Simulation summary

When a freestanding (001)-oriented monoclinic ZrO2 (P21/c) thin film with a thickness of 6 cation layers (2×1 cell, bare, doped with 2 La for Zr and 1 O vacancy per 54 Å² cell, dopants in the outermost cation layer) is calculated with r2SCAN on r2SCAN+rVV10 geometries (remark: the same calculation in r2SCAN+rVV10 missed its lab check; includes a lasting rearrangement of the host; the doped film is only metastable with the dopants in the middle), the segregation energy E_seg relative to the centre of the film (negative if favourable) is -1.036 eV per La.